* Ge4PbSi4Sn3 (P1): PET-MAD-S 1.6 (machine-learned potential) shear modulus (Hill average) 30.89 GPa, Young's modulus (Hill average) 78.73 GPa, highest zone-centre vibration of the computed cell 448.2 cm⁻¹, energy of mixing from SnGeSi and PbGeSi in the Ima2 structure 5.512 meV/atom, Poisson's ratio (Hill average) 0.274, longitudinal speed of sound in a polycrystal 4.382 km/s
* In2TeS (P3m1): r2SCAN+D3(BJ)-ATM shear modulus (Hill average) 13.76 GPa, Young's modulus (Hill average) 34.78 GPa, elastic constant C11 64.81 GPa, elastic constant C12 20.99 GPa, elastic constant C13 11.11 GPa, elastic constant C33 27.76 GPa
* ordered Sn0.25Ge0.25Si0.5O2 (P1): MACE-MPA-0 (machine-learned potential) shear modulus (Hill average) 23.17 GPa, Young's modulus (Hill average) 57.44 GPa, highest zone-centre vibration of the computed cell 1122 cm⁻¹, energy of mixing from SnSiO4 and GeSiO4 in the C2 structure -7.080 meV/atom, Poisson's ratio (Hill average) 0.239, longitudinal speed of sound in a polycrystal 4.801 km/s
* AgAu2Ca3PSb2 (Pm): PET-OMat-S (machine-learned potential) shear modulus (Hill average) 23.39 GPa, Young's modulus (Hill average) 61.58 GPa, highest zone-centre vibration of the computed cell 228.3 cm⁻¹, energy of mixing from Ca3Ag3PSb2 and Ca3Au3PSb2 in the P-6 structure 3.186 meV/atom
* K3NaTe2O8 (P-3m1): MACE-MPA-0 (machine-learned potential) shear modulus (Hill average) 13.76 GPa, Young's modulus (Hill average) 35.54 GPa, elastic constant C11 48.85 GPa, elastic constant C12 19.28 GPa, elastic constant C13 12.38 GPa, elastic constant C33 71.58 GPa
* In2AlGaAs3Sb (Pm): MACE-MPA-0 (machine-learned potential) shear modulus (Hill average) 23.56 GPa, Young's modulus (Hill average) 61.62 GPa, highest zone-centre vibration of the computed cell 316.9 cm⁻¹, energy of mixing from In2Ga2As3Sb and In2Al2As3Sb in the Amm2 structure 0.747 meV/atom, Poisson's ratio (Hill average) 0.308, Vickers hardness (empirical estimate) 3.558 GPa
* ordered NaTa0.5Nb0.5O3 (R3): SevenNet-0 (machine-learned potential) shear modulus (Hill average) 51.33 GPa, Young's modulus (Hill average) 133.4 GPa, elastic constant C11 199.0 GPa, elastic constant C12 70.31 GPa, elastic constant C13 69.12 GPa, elastic constant C33 184.4 GPa
* ordered Sn0.25Si0.75 (Fmm2): r2SCAN shear modulus (Hill average) 40.42 GPa, Young's modulus (Hill average) 102.0 GPa, energy of mixing from Si and Sn in the I4/mmm structure 99.50 meV/atom
* ordered AlP0.5Sb0.5 (C2): PBE shear modulus (Hill average) 36.15 GPa, Young's modulus (Hill average) 91.00 GPa
* ordered Cd0.25Mg0.75S0.5Se0.5 (Cmm2): PBEsol shear modulus (Hill average) 16.38 GPa, Young's modulus (Hill average) 44.60 GPa, highest zone-centre vibration of the computed cell 328.2 cm⁻¹, Poisson's ratio (Hill average) 0.362, longitudinal speed of sound in a polycrystal 4.705 km/s, transverse speed of sound in a polycrystal 2.191 km/s
* ordered Hf0.5Zr0.5SnSe4 (C2): PET-OMat-S+D3(BJ) (machine-learned potential) shear modulus (Hill average) 9.19 GPa, Young's modulus (Hill average) 23.83 GPa, highest zone-centre vibration of the computed cell 273.6 cm⁻¹, energy of mixing from ZrSnSe4 and HfSnSe4 in the I-4 structure -0.004 meV/atom
* zincblende Si0.5Ge0.5: PBEsol shear modulus (Hill average) 57.41 GPa, Young's modulus (Hill average) 139.2 GPa, Poisson's ratio (Hill average) 0.213, longitudinal speed of sound in a polycrystal 6.322 km/s, transverse speed of sound in a polycrystal 3.819 km/s, elastic Debye temperature 453.8 K